Simulation summary

Formula; Theory; Remark; Result
non-crystalline GeO2-ZrO2-HfO2 (molar ratio 52:30:18); r2SCAN+rVV10; a learned potential made the glass; "ρ 5.528 g/cm^3; modulus of elasticity 94.3 GPa; mean coordination of the cations 5.36; average bond length 1.980 Å; ΔE_form -2.65 eV atom⁻¹"
amorphous Si71Al29 oxynitride with 71% N; DFT-r2SCAN; a learned potential made the glass; low-frequency dielectric constant 8.23
non-crystalline Al0.6Si0.26B0.14O1.51N0.08; r2SCAN+rVV10; a learned potential made the glass; "ρ 2.676 g/cm^3; modulus of elasticity 103 GPa; mean coordination of the cations 4.13; average bond length 1.718 Å; ΔE_form -2.91 eV atom⁻¹"
non-crystalline Ge27Se27Te24As22; r2SCAN with HSE06's shift; "a learned potential made the glass; this method failed a lab check: Tauc gap, between like materials"; calculated Eg (Tauc) 0.912 eV
non-crystalline C0.7H0.3 (density 1.951 g/cm³); r2SCAN+rVV10; a learned potential made the glass; "modulus of elasticity 159 GPa; average coordination number 3.25; average bond length 1.449 Å; ΔE_form 0.262 eV atom⁻¹; hydrostatic stress (compression positive) 4.8 GPa"
non-crystalline S70As24Ga6; r2SCAN+D3; a learned potential made the glass; energy of formation per atom -0.104 eV atom⁻¹
non-crystalline Te45Sb25Se25As5; r2SCAN with HSE06's shift; a learned potential made the glass; n at 1550 nm 4.442
amorphous Hf88Mg7Nb5 oxide; r2SCAN+rVV10; a learned potential made the glass; "ρ 8.977 g/cm^3; modulus of elasticity 148 GPa; mean coordination of the cations 6.27; average bond length 2.092 Å; ΔE_form -3.64 eV atom⁻¹"
non-crystalline In2O3–GeO2–SnO2 (49.3 mol% In2O3, 35.8 mol% GeO2, 14.9 mol% SnO2); r2SCAN+rVV10; a learned potential made the glass; "ρ 6.286 g/cm^3; modulus of elasticity 103 GPa; mean coordination of the cations 5.46; average bond length 2.077 Å; ΔE_form -1.78 eV atom⁻¹"
non-crystalline Al0.71Si0.22Hf0.07O1.14N0.34; r2SCAN with HSE06's shift; a learned potential made the glass; "calculated Eg (Tauc) 4.75 eV; n at 633 nm 1.792"
non-crystalline In2O3/Ga2O3-doped ZnO (10.8 mol% In2O3 and 9.6 mol% Ga2O3); r2SCAN with HSE06's shift; a learned potential made the glass; n at 633 nm 2.073
amorphous As29Si22Ge19Se30; DFT-r2SCAN; a learned potential made the glass; low-frequency dielectric constant 15.8
non-crystalline TiO2–Ta2O5–ZnO (77.8 mol% TiO2, 8.1 mol% Ta2O5, 14.1 mol% ZnO); DFT-r2SCAN; a learned potential made the glass; low-frequency dielectric constant 29.1
non-crystalline HfO2-La2O3 (molar ratio 94.2:5.8); DFT-r2SCAN; a learned potential made the glass; low-frequency dielectric constant 19.8
non-crystalline Se87Sb13; r2SCAN+rVV10; a learned potential made the glass; "ρ 4.570 g/cm^3; modulus of elasticity 14.1 GPa; average bond length 2.466 Å; ΔE_form 0.0141 eV atom⁻¹"
non-crystalline Si0.78Al0.22O0.67N0.82; DFT-r2SCAN; a learned potential made the glass; low-frequency dielectric constant 7.42